Computed values

Compound, Space group, Case, experiment, Theory, Calculated VBM–CBM gap [eV]
InCl₂Br, No. 12, shear strain of +3% between the [010] and [001] directions, -, LAK, 4.01
CaPdZnGa2, I-4m2, -, -, DFT (r2SCAN), 0.00
trigonal BaSi2, P-3m1, at 2 GPa, "BaSi2 (orthorhombic, BaSi2 type, Pnma) at ambient pressure: band gap 1.3 eV (300 K, indirect; one of two listed values)", PBEsol+SOC, 0.00
ReFeB₂, No. 38, at the lattice parameters of MnFeB₂, -, optB88-vdW, 0.00